Q: What does DFT (r2SCAN) give for an O atom (neighbours Ga at 1.85 Å (which has 5 O), Ga at 1.87 Å (4 O), In at 2.19 Å (5 O)) in amorphous InGaZnO4 of low density (5.53 g/cm³) (defect-free, quenched sample 5) (remark: not checked against measurements; a learned potential made the glass)?
A: The initial-state O 1s binding-energy shift (relative to its element's mean in the defect-free film) is -0.22 eV.